First-principles data

PBEsol on rescaled r²SCAN geometries gives the bound F–vacancy pair, with the vacancy on the Mo site, in MoN in Pnma (V_Mo-trapped F, 2 Mo/3 N coordination, host N relaxed away from lattice sites, V_Mo formation counted, F delivered by HF with H2 evolved, pure Mo reference) (remark: not checked against measurements; the defect's cell may have distorted, which slightly raises its energy) an energy of solution ΔE_sol (ZPE not included) of 3.98 eV and a solution energy including r2SCAN zero-point energy of 3.94 eV. r²SCAN predicts that Ga on Ru's site in RuAl in Pm-3m (remark: not checked against measurements) has a heat of solution of gallium (references: bulk Ga and bulk Ru) of 0.31 eV. r²SCAN predicts that the point defect Ir_Nb in NbC in Fm-3m (rich limits from the elemental reference phases or the onset of spontaneous vacancy formation, neglecting secondary compound phases) (remark: not checked against measurements) has a solution energy of Ir under Nb-rich conditions, relative to bulk Ir of 2.81 eV and a solution energy of Ir under C-rich conditions, relative to bulk Ir of 2.75 eV. r²SCAN+rVV10 on r²SCAN geometries predicts that amorphous Y2O3 with one added In atom (q = 0, average of the lowest-energy sites of the cells) (remark: not checked against measurements; a learned potential made the glass) has a formation energy in the In-rich limit (bulk In reference) of 1.55 eV and an insertion energy relative to an isolated In atom of -1.10 eV. r²SCAN gives the point defect In_Si in Ti3SiC2 in P63/mmc (remark: not checked against measurements) a heat of solution of indium (references: bulk In and bulk Si) of 0.79 eV. HSE06 on r²SCAN geometries gives amorphous As2Se3 with one added Ni atom (q = -1, EF = Eg/2 above the VBM, average of the lowest-energy sites of all cells) (remark: not checked against measurements; a learned potential made the glass; the guest binds to a flaw of the glass in some cells) an insertion energy relative to an isolated Ni atom of -3.41 eV. PBEsol on r²SCAN geometries predicts that the point defect Fe_Au in Au in Fm-3m (remark: not checked against measurements) has a Fe defect formation energy (reference: elemental bulk Fe) of 0.57 eV. DD-PBE0 on r²SCAN geometries predicts that one W interstitial in carbon-doped oxide (SiCOH) with one in four bridges being CH2 (q = +1, EF = Eg/2 above the VBM, average of the lowest-energy sites of all cells) (remark: not checked against measurements; the glass is a bond-switching model; this method may prefer other sites) has an insertion energy relative to an isolated W atom of -1.87 eV. r²SCAN predicts that vanadium at the Ru position in RuSi in Pm-3m (rich limits from the elemental reference phases or the onset of spontaneous vacancy formation, neglecting secondary compound phases) (remark: not checked against measurements; the lone guest isn't fully relaxed) has a solution energy of V under Ru-rich conditions, relative to bulk V of 0.00 eV and a solution energy of V under Si-rich conditions, relative to bulk V of -0.28 eV. optB86b-vdW on r²SCAN geometries predicts that K on Nb's site in NbN in P-6m2 (remark: not checked against measurements; a structure wasn't relaxed in its final electronic state) has a heat of solution of potassium (references: bulk K and bulk Nb) of 6.42 eV. r²SCAN+rVV10 on rescaled r²SCAN geometries predicts that interstitial C in Ta5N6 in P63/mcm (most stable site, C takes a site of N and pushes that atom out, C next to 1 N, host N displaced off the lattice sites, C taken from CH4 with release of H2) (remark: not checked against measurements; the real crystal is probably full of vacancies, unlike this ideal one) has an energy of solution ΔE_sol (ZPE not included) of 5.02 eV and a solution energy including r2SCAN zero-point energy of 4.49 eV. RPBE on r²SCAN geometries predicts that the point defect Sb_Si in ZrSi2 in Cmcm (lowest-energy inequivalent site) (remark: not checked against measurements) has a heat of solution of antimony (references: bulk Sb and bulk Si) of 0.91 eV. PBEsol on r²SCAN geometries gives the point defect Mn_B in TiB2 in P6/mmm (remark: not checked against measurements; may not be converged with the cell's size) a heat of solution of manganese (references: bulk Mn and bulk B) of 6.05 eV. DD-PBE0 on r²SCAN geometries gives amorphous ZrO2 with one added Rh atom (q = 0, average of the lowest-energy sites of the cells) (remark: not checked against measurements; a learned potential made the glass) an insertion energy relative to an isolated Rh atom of -2.44 eV. r²SCAN gives amorphous Al3O3N with one added Rh atom (q = +2, EF = Eg/2 above the VBM, average of the lowest-energy sites of all cells) (remark: not checked against measurements; a learned potential made the glass) a formation energy in the Rh-rich limit (bulk Rh reference) of 3.74 eV and an insertion energy relative to an isolated Rh atom of -1.67 eV. r²SCAN+rVV10 on rescaled r²SCAN geometries gives Cl trapped at a vacancy in W in Pm-3n (the lowest of the inequivalent W sites, Cl next to 8 W, including the vacancy's formation, Cl taken from HCl with release of H2) (remark: not checked against measurements) an energy of solution ΔE_sol (ZPE not included) of 5.36 eV and a solution energy including r2SCAN zero-point energy of 5.36 eV. RPBE on r²SCAN geometries gives vanadium at the Ru position in Al3Ru2 in I4/mmm (remark: not checked against measurements) a heat of solution of vanadium (references: bulk V and bulk Ru) of 1.41 eV. r²SCAN+rVV10 on rescaled r²SCAN geometries gives I trapped at a vacancy of Al in TiAl3 in I4/mmm (the lowest of the inequivalent Al sites, I next to 4 Ti and 8 Al, including the vacancy's formation, I taken from HI with release of H2, removed Al referred to the pure element) (remark: not checked against measurements) an energy of solution ΔE_sol (ZPE not included) of 2.05 eV and a solution energy including r2SCAN zero-point energy of 2.07 eV. PBEsol on r²SCAN geometries gives the point defect Bi_Hf in HfB2 in P6/mmm (rich limits from the elemental reference phases or the onset of spontaneous vacancy formation, neglecting secondary compound phases) (remark: not checked against measurements; may not be converged with the cell's size) a solution energy of Bi under Hf-rich conditions, relative to bulk Bi of 8.73 eV and a solution energy of Bi under B-rich conditions, relative to bulk Bi of 5.50 eV. optB86b-vdW on r²SCAN geometries gives the point defect Ir_i in Ta2N in P-31m (remark: not checked against measurements; a lower, disordered structure isn't counted) an Ir defect formation energy (reference: elemental bulk Ir) of 6.32 eV. optB86b-vdW on r²SCAN geometries gives interstitial Ga in IrSi in Pnma (remark: not checked against measurements; it pushes an atom of Si off its site) a Ga defect formation energy (reference: elemental bulk Ga) of 1.96 eV. r²SCAN gives the point defect Ti_Al in AlV2C in P63/mmc (remark: not checked against measurements) a heat of solution of titanium (references: bulk Ti and bulk Al) of 0.51 eV. HSE06 on r²SCAN geometries predicts that an extra Ti atom in amorphous SiO2 (charge +3, Fermi level at mid-gap, mean over cells' lowest sites) (remark: not checked against measurements; a learned potential made the glass) has an insertion energy relative to an isolated Ti atom of -1.66 eV. PBE0-D3(BJ) on r²SCAN+rVV10 geometries gives one Kr atom in HfAl2O5 glass (deepest energy well in a single cell, centered 0.64 Å from the closest atom of the undisturbed matrix, with a closest contact of 2.62 Å between Kr and Al) (remark: not checked against measurements; a learned potential made the glass; bonds of the glass change) a solution energy E_sol (gas-phase reference, negative = bound) of 1.65 eV.